When the K2Se(110)/Sm2O2Se(01-11) heterointerface is calculated with r2SCAN+rVV10 with HSE06 band edges (remark: 4f levels left out), the band offset VBM(K2Se) − VBM(Sm2O2Se) is -0.195 eV and the band offset CBM(K2Se) − CBM(Sm2O2Se) is -0.206 eV. When the BaF2(111)/AgTcO4(001) heterointerface is calculated with r2SCAN+rVV10 with HSE06 band edges, the band offset VBM(BaF2) − VBM(AgTcO4) is -1.87 eV and the band offset CBM(BaF2) − CBM(AgTcO4) is 4.45 eV. When I-42d CuAlSe2(110) on Pnma YF3(010) is calculated with r2SCAN+rVV10 with HSE06 band edges, the band offset VBM(CuAlSe2) − VBM(YF3) is 5.63 eV and the band offset CBM(CuAlSe2) − CBM(YF3) is -2.37 eV. When the trigonal SiO2(01-11)/TiO2(100) [P4_2/mnm] heterointerface is calculated with r2SCAN+rVV10 with HSE06 band edges, the band offset VBM(SiO2) − VBM(TiO2) is -1.15 eV and the band offset CBM(SiO2) − CBM(TiO2) is 3.34 eV. When the AlF3(01-12)/rhombohedral Al2O3(01-12) heterointerface is calculated with r2SCAN+rVV10 with HSE06 band edges, the band offset VBM(AlF3) − VBM(Al2O3) is -2.10 eV and the band offset CBM(AlF3) − CBM(Al2O3) is 0.453 eV. When the rhombohedral Al2O3(0001)/SrF2(111) heterointerface is calculated with r2SCAN+rVV10 with HSE06 band edges, the band offset VBM(Al2O3) − VBM(SrF2) is 2.28 eV and the band offset CBM(Al2O3) − CBM(SrF2) is 1.40 eV. When the hexagonal BN(0001)/KGa3(110) heterointerface is calculated with r2SCAN+rVV10 with HSE06 band edges, the band offset VBM(BN) − VBM(KGa3) is -3.55 eV and the band offset CBM(BN) − CBM(KGa3) is 1.45 eV. We ran r2SCAN+rVV10 with HSE06 band edges on the NaCl(100)/LaSF(001) heterointerface and found that its band offset VBM(NaCl) − VBM(LaSF) is -2.07 eV and its band offset CBM(NaCl) − CBM(LaSF) is 2.26 eV. We ran r2SCAN+rVV10 with HSE06 band edges on the hexagonal Si3N4(10-10)/K3As(0001) heterointerface and found that its band offset VBM(Si3N4) − VBM(K3As) is -1.52 eV and its band offset CBM(Si3N4) − CBM(K3As) is 3.55 eV. When the MgCl2(0001)/Al4C3(0001) heterointerface is calculated with r2SCAN+rVV10 with HSE06 band edges, the band offset VBM(MgCl2) − VBM(Al4C3) is -4.53 eV and the band offset CBM(MgCl2) − CBM(Al4C3) is 0.328 eV. When Fm-3m CdF2(110) on Fd-3m Ca2Nb2O7(110) is calculated with r2SCAN+rVV10 with HSE06 band edges, the band offset VBM(CdF2) − VBM(Ca2Nb2O7) is -2.98 eV and the band offset CBM(CdF2) − CBM(Ca2Nb2O7) is -0.682 eV. We ran r2SCAN+rVV10 with HSE06 band edges on the NaI(110)/Se(10-10) heterointerface and found that its band offset VBM(NaI) − VBM(Se) is -0.676 eV and its band offset CBM(NaI) − CBM(Se) is 2.22 eV. When the NaMgF3(010)/SrMoO4(001) heterointerface is calculated with r2SCAN+rVV10 with HSE06 band edges, the band offset VBM(NaMgF3) − VBM(SrMoO4) is -1.17 eV and the band offset CBM(NaMgF3) − CBM(SrMoO4) is 3.26 eV. We ran r2SCAN+rVV10 with HSE06 band edges on P42/mnm TiO2(110) on F-43m SiC(110) and found that its band offset VBM(TiO2) − VBM(SiC) is -1.39 eV and its band offset CBM(TiO2) − CBM(SiC) is -0.237 eV. When the MgF2(101)/ZnPtF6(11-20) heterointerface, coincidence cell 2 is calculated with r2SCAN+rVV10 with HSE06 band edges, the band offset VBM(MgF2) − VBM(ZnPtF6) is -1.00 eV and the band offset CBM(MgF2) − CBM(ZnPtF6) is 4.36 eV. When Fm-3m PbS(111) on P-3m1 La2O2S(0001) is calculated with r2SCAN+rVV10 with HSE06 band edges, the band offset VBM(PbS) − VBM(La2O2S) is 1.71 eV and the band offset CBM(PbS) − CBM(La2O2S) is -1.93 eV.